Simulation summary

Calculations on Pd4Pt2B [Fddd] with DFT-r2SCAN yield a L* (CIELAB colour) of 83, a redness (a*) of 0.00, a colour coordinate b* of 5 and a metric chroma C*ab of 5. Calculations on Sr2ZrPd3Sb4 [P-4m2] with DFT-r2SCAN yield a L* (CIELAB colour) of 69, a redness (a*) of 0.00, a colour coordinate b* of 1 and a metric chroma C*ab of 1. With DFT-r2SCAN, we obtain for tetragonal CuAgZnGa [P4mm, #99] a L* (CIELAB colour) of 91, a redness (a*) of 0.00, a colour coordinate b* of 0.00 and a metric chroma C*ab of 0.00. With DFT-r2SCAN, we obtain for tetragonal CaMg₈Ga₄ [I4/mmm, #139] a L* (CIELAB colour) of 89, a redness (a*) of 1, a colour coordinate b* of -1 and a metric chroma C*ab of 1. With DFT-r2SCAN, we obtain for trigonal La₃Zn₂Al [P-3m1, #164] a L* (CIELAB colour) of 82, a redness (a*) of -3, a colour coordinate b* of -2 and a metric chroma C*ab of 4. With DFT-r2SCAN, we obtain for tetragonal TiCoPt₂ [I4/mmm, #139] a L* (CIELAB colour) of 81, a redness (a*) of -1, a colour coordinate b* of -2 and a metric chroma C*ab of 2. With DFT-r2SCAN, we obtain for tetragonal BaCo₂N₂ [I4/mcm, #140] a L* (CIELAB colour) of 72, a redness (a*) of 0.00, a colour coordinate b* of 1 and a metric chroma C*ab of 1. With DFT-r2SCAN, we obtain for tetragonal VFe₆Al [P4/mmm, #123] a L* (CIELAB colour) of 79, a redness (a*) of 0.00, a colour coordinate b* of -4 and a metric chroma C*ab of 4. Calculations on orthorhombic TiRh₂ [Cmmm, #65] with DFT-r2SCAN yield a L* (CIELAB colour) of 83, a redness (a*) of 0.00, a colour coordinate b* of 0.00 and a metric chroma C*ab of 1. Calculations on tetragonal CaMg₄In₂ [P4₂/mnm, #136] with DFT-r2SCAN yield a L* (CIELAB colour) of 87, a redness (a*) of -2, a colour coordinate b* of 0.00 and a metric chroma C*ab of 2. With DFT-r2SCAN, we obtain for La3PdAu2Hg2In [Amm2] a L* (CIELAB colour) of 79, a redness (a*) of 2, a colour coordinate b* of 8 and a metric chroma C*ab of 9. With DFT-r2SCAN, we obtain for Sc2Zn2Ga [Cmmm] a L* (CIELAB colour) of 73, a redness (a*) of 5, a colour coordinate b* of 0.00 and a metric chroma C*ab of 5. Calculations on monoclinic Rh₃Zn₈ [C2/m, #12] with DFT-r2SCAN yield a L* (CIELAB colour) of 76, a redness (a*) of 2, a colour coordinate b* of 7 and a metric chroma C*ab of 7. Calculations on orthorhombic Zr₃IrGa₃ [Cmcm, #63] with DFT-r2SCAN yield a L* (CIELAB colour) of 76, a redness (a*) of 0.00, a colour coordinate b* of 7 and a metric chroma C*ab of 7. Calculations on rhombohedral Sb₃As₂ [R-3m, #166] with r2SCAN+rVV10 yield a L* (CIELAB colour) of 97, a redness (a*) of 0.00, a colour coordinate b* of 0.00 and a metric chroma C*ab of 0.00. Calculations on tetragonal Ca₂Rh₃IrGa₄ [P-4m2, #115] with DFT-r2SCAN yield a L* (CIELAB colour) of 82, a redness (a*) of 1, a colour coordinate b* of 4 and a metric chroma C*ab of 4. With DFT-r2SCAN, we obtain for Sr2Rh3IrGa4 [P-4m2] a L* (CIELAB colour) of 82, a redness (a*) of 1, a colour coordinate b* of 4 and a metric chroma C*ab of 4. Calculations on tetragonal Sc₂Co [I4/mmm, #139] with DFT-r2SCAN yield a L* (CIELAB colour) of 74, a redness (a*) of 4, a colour coordinate b* of 4 and a metric chroma C*ab of 6. Calculations on orthorhombic Zr₃Ir₂Si₃ [Cmcm, #63] with DFT-r2SCAN yield a L* (CIELAB colour) of 74, a redness (a*) of 1, a colour coordinate b* of -1 and a metric chroma C*ab of 1. Calculations on tetragonal Rh₂CuSi [P4/mmm, #123] with DFT-r2SCAN yield a L* (CIELAB colour) of 77, a redness (a*) of 1, a colour coordinate b* of 0.00 and a metric chroma C*ab of 2. Calculations on monoclinic SrAuSbSe₃ [P2₁/m, #11] with r2SCAN+rVV10 yield a L* (CIELAB colour) of 68, a redness (a*) of -2, a colour coordinate b* of -3 and a metric chroma C*ab of 3. Calculations on orthorhombic Rh₅Pd [Cmmm, #65] with DFT-r2SCAN yield a L* (CIELAB colour) of 92, a redness (a*) of 1, a colour coordinate b* of 3 and a metric chroma C*ab of 3. With DFT-r2SCAN, we obtain for orthorhombic Ti₄Co₃Cu [Pmmm, #47] a L* (CIELAB colour) of 74, a redness (a*) of 1, a colour coordinate b* of -6 and a metric chroma C*ab of 6. Calculations on orthorhombic CsTl₄Sb₂ [Cmmm, #65] with r2SCAN+rVV10 yield a L* (CIELAB colour) of 78, a redness (a*) of 1, a colour coordinate b* of 4 and a metric chroma C*ab of 4. Calculations on Ag5Sb3 [Cmmm] with DFT-r2SCAN yield a L* (CIELAB colour) of 85, a redness (a*) of 1, a colour coordinate b* of 5 and a metric chroma C*ab of 5. With DFT-r2SCAN, we obtain for epsilon-Hf₃N₂ a L* (CIELAB colour) of 76, a redness (a*) of 1, a colour coordinate b* of 5 and a metric chroma C*ab of 5. With DFT-r2SCAN, we obtain for IrCu2Zn [P4/mmm] a L* (CIELAB colour) of 81, a redness (a*) of 2, a colour coordinate b* of 5 and a metric chroma C*ab of 5. Calculations on La3NiSn [P63/mmc] with DFT-r2SCAN yield a L* (CIELAB colour) of 79, a redness (a*) of 1, a colour coordinate b* of 7 and a metric chroma C*ab of 7. Calculations on tetragonal La₂Rh₃PdSn₄ [P-4m2, #115] with DFT-r2SCAN yield a L* (CIELAB colour) of 74, a redness (a*) of -4, a colour coordinate b* of 8 and a metric chroma C*ab of 9. With DFT-r2SCAN, we obtain for orthorhombic Nb₂PtGa [Pmmm, #47] a L* (CIELAB colour) of 80, a redness (a*) of -1, a colour coordinate b* of 0.00 and a metric chroma C*ab of 1. Calculations on hexagonal CaPt₄In₆ [P-6m2, #187] with DFT-r2SCAN yield a L* (CIELAB colour) of 85, a redness (a*) of -1, a colour coordinate b* of 15 and a metric chroma C*ab of 15. With DFT-r2SCAN, we obtain for monoclinic Ti₂Nb₂Mo₃ [C2/m, #12] a L* (CIELAB colour) of 81, a redness (a*) of 1, a colour coordinate b* of 2 and a metric chroma C*ab of 2.